DFT results

compound  symmetry  system  functional  remark  result
AlCo2  Fd-3m  -  WC  -  magnetic moment 0.84 μB/atom
YPt2B2  Fddd  -  GGA-PBEsol  -  E_form -0.61 eV per atom
orthorhombic Hg₃ZnS₂Se₂  Cmm2, No. 35  uniaxial [100] strain of -3%, laterally clamped  mBEEF  -  E_strain 8.672 meV atom⁻¹; uniaxial stress σ (positive in tension) -2.932 GPa
hexagonal Cs₄RbKAs₂  P-6m2, No. 187  -  PET-MAD-S 1.6 (machine-learned potential)  -  lowest zone-centre optic mode frequency (negative when imaginary) 34.68 cm^-1
davemaoite (CaSiO₃)  Pm-3m, No. 221  -3% [001] uniaxial strain  HSE  -  calculated band-gap energy 6.00 eV
CrPd6In  P4/mmm  +1% uniaxial strain along [100]  GAM  -  density of states within about 0.4 eV of the Fermi energy 0.892 states/eV per atom; largest atomic spin magnetic moment 3.292 μ_B
monoclinic Ca₂N₂Cl  C2/c, No. 15  -  r²SCAN  -  E_form -1.41 eV per atom
orthorhombic PbHfO₃  Ima2, No. 46  shear strain of +4.5% between the [001] and [010] directions  PET-MAD-S 1.6 (machine-learned potential)  -  E_strain 4.757 meV atom⁻¹; shear stress 2.240 GPa
orthorhombic Pb₂MgSnS₄  Pmm2, No. 25  -  SevenNet-0 (machine-learned potential)  -  lowest zone-centre optic mode frequency (negative when imaginary) -92.50 cm^-1
tetragonal Ti₂Cr  I4/mmm, No. 139  +3% equibiaxial strain in (001), other strain components zero  LDA  -  density of states within about 0.2 eV of the Fermi energy 1.796 states/eV per atom; average electron speed at the Fermi level 2.351 10⁵ m/s; E_strain 24.05 meV atom⁻¹; mean in-plane stress σ∥ (positive = tensile) 9.771 GPa
AsCl3  R-3  at 3 GPa  r2SCAN+D3(BJ)  without LO-TO splitting  ω_max(Γ) 390 cm^-1
monoclinic Ir₂Sb₅O₁₂  C2/m, No. 12  -  r²SCAN  doubtful: the average over energy may be far from the value at the Fermi level itself, and can even change the other way  density of states within about 0.4 eV of the Fermi energy 0.200 states/eV per atom
tetragonal Hf₂Ni₂Au  P4/mbm, No. 127  -3% equibiaxial strain in (100), other strain components zero  HSE  -  density of states within about 0.2 eV of the Fermi energy 0.309 states/eV per atom; E_strain 39.02 meV atom⁻¹; mean in-plane stress σ∥ (positive = tensile) -14.12 GPa
Be2Zn3S5  R3m  +2.4% uniaxial strain along [0001]  HSE  -  calculated band-gap energy 3.72 eV
tetragonal CuAuSn  I4/mmm, No. 139  biaxial ε∥ = +1%, (001) plane  LDA  -  density of states within about 0.2 eV of the Fermi energy 0.284 states/eV per atom; E_strain 1.268 meV atom⁻¹; mean in-plane stress σ∥ (positive = tensile) 1.091 GPa
tetragonal Ti₂TaMoRh₂  P4mm, No. 99  -  GGA-PBEsol  -  bulk elastic modulus 184 GPa